Calculations on a surface W atom (bonded to 10 W, and to Ti of the adsorbate; 0.1 Å below the adsorbate-free surface's top heavy atom; W-W 2.63 to 3.27 Å, W-adsorbate Ti 3.26 Å) beside the adsorbed product of the step Ti(NMe2)4 → Ti(NMe2)3* + NMe2* on clean W(110) surface (0.88 nm⁻² coverage) with r²SCAN on r²SCAN+rVV10 geometries (remark: the product may have lower forms) yield a W Bader charge (ground state) of -0.13 e and a final-state Bader charge of W, including the core-hole charge of -0.71 e.
Calculations on the Cl–O complex (Cl(Se)–O(Se)) in 2H-Se2W (2H polytype, at the measured lattice, charge +1, atom: W with 1 O at 2.06 Å, 1 Cl at 2.49 Å and 4 Se at 2.52 Å, 2.1 Å from the defect) with r2SCAN yield a net Bader charge on W in the ground state of 1.32 e and a Bader charge difference Δq of W (defective minus pristine crystal) of 0.22 e.
Calculations on a vacant S site (Va(S)) in tungstenite (S2W) (space group No. 194) (2H phase, at the experimental lattice parameters, q = 0) with r2SCAN (remark: the vacancy's electrons may be shared out unevenly) yield a 3-atom average of the W net atomic charge (Bader) at 2.4 Å from the defect center of 1.16 e, a 6-atom average of the S net atomic charge (Bader) at 3.1 Å from the defect center of -0.70 e, a net atomic charge from Bader analysis for one S atom 3.2 Å from the center of the defect of -0.69 e, a 3-atom average of the S net atomic charge (Bader) at 3.5 Å from the defect center of -0.68 e, a 3-atom average of the W net atomic charge (Bader) at 3.9 Å from the defect center of 1.35 e and a 6-atom average of the S net atomic charge (Bader) at 4.4 Å from the defect center of -0.66 e.
Calculations on a W atom (bonded to 1 O at 2.05 Å and 6 W at 2.51 to 3.00 Å; 0.4 Å into the electrode from the electrode's outer plane) in a stack of a-HfO2 between two W(110) contacts (6.2 extra O/nm²) with r2SCAN (remark: one small model of the interface; the stack has a lower, rebuilt form) yield a W Bader charge (ground state) of 0.17 e.